First-principles data

## bilayer with ZrNBr on top of SiH
HSE06 with r2SCAN's spin-orbit shift results
theoretical E_g(SiH): 2.91 eV
theoretical E_g(ZrNBr): 2.58 eV

## Fm-3m BaF2(111)/Fm-3m KF(100) stack
r2SCAN+rVV10 with HSE06 band edges results
valence band offset (BaF2 relative to KF): -0.340 eV
conduction band offset (BaF2 relative to KF): 0.0949 eV

## Pnma CaZrO3(010)/P6_3mc InN(10-10) stack
r2SCAN+rVV10 with HSE06 band edges results
valence band offset (CaZrO3 relative to InN): -1.45 eV
conduction band offset (CaZrO3 relative to InN): 3.50 eV

## interface of GaN with Ga0.6875Al0.3125N, coherently strained to (10−10)-oriented Al0.5Ga0.5N
HSE06 with spin–orbit coupling results
conduction band offset (Ga0.6875Al0.3125N relative to GaN): 0.315 eV
theoretical E_g(GaN): 3.38 eV
theoretical E_g(Ga0.6875Al0.3125N): 3.97 eV

## Fm-3m LaBi(100)/P-4m2 CdZnTe2(100) [zincblende (110)] stack
r2SCAN+rVV10 results
remark: this method failed a lab check: work of separation
W_sep: 0.494 J/m^2

## SrIn2P2 (#194)
derived from HSE06 and from an estimate of the branch point (r2SCAN+rVV10) results
shifted BPE referenced to the bottom of the conduction band: -1.196 eV

## Fm-3m GeTe(100)/F-43m GaP(110) stack
r2SCAN+rVV10 with HSE06 band edges results
valence band offset (GeTe relative to GaP): 1.06 eV
conduction band offset (GeTe relative to GaP): -0.873 eV

## Na2O(111) (antifluorite type)–Fe(110) interface
r2SCAN+rVV10 with HSE06 band edges results
electron Schottky barrier: 2.46 eV

## Cu2GeTe3 (Imm2)
r2SCAN+rVV10 results
ΔH_f: -0.10 eV/atom
experimental value: Cu2GeTe3 (phase not stated): formation enthalpy = -92 kJ/mol (298 K, EMF)

## Pnma MoO3(100)/Fm-3m Rb2S(110) stack
r2SCAN+rVV10 results
W_sep: 0.581 J/m^2
d_min (film–substrate): 2.85 Å
dipole-induced potential shift at the interface: 2.96 eV

## Ba3Y4O9 (#155)
DFT-r2SCAN results
bulk elastic modulus: 110 GPa

## Pnnm InS(010)/Pa-3 MgTe2(110) stack
r2SCAN+rVV10 with HSE06 band edges results
valence band offset (InS relative to MgTe2): -0.551 eV
conduction band offset (InS relative to MgTe2): -0.405 eV

## Zn0.875Cd0.125Se/Zn0.9375Mg0.0625Se on Zn0.875Cd0.125Se(001)
HSE06 with spin–orbit coupling results
conduction band offset (Zn0.9375Mg0.0625Se relative to Zn0.875Cd0.125Se): 0.132 eV
valence band offset (Zn0.875Cd0.125Se relative to Zn0.9375Mg0.0625Se): 0.0511 eV
theoretical E_g(Zn0.875Cd0.125Se): 2.14 eV
theoretical E_g(Zn0.9375Mg0.0625Se): 2.32 eV

## R-3 MgTiO3(0001)/R-3 Y6WO12(10-11) stack
r2SCAN+rVV10 results
W_sep: 2.37 J/m^2
d_min (film–substrate): 1.87 Å
dipole-induced potential shift at the interface: -0.804 eV

## Fm-3m K2SnCl6(111)/Fd-3m Ge(111) stack
r2SCAN+rVV10 results
W_sep: 0.372 J/m^2
d_min (film–substrate): 2.32 Å
dipole-induced potential shift at the interface: -0.400 eV

## PtS2 on MoSTe
r2SCAN+rVV10 results
E_bind: 16.5 meV/Å²
vdW gap width: 3.62 Å
interface dipole (ID): 0.218 eV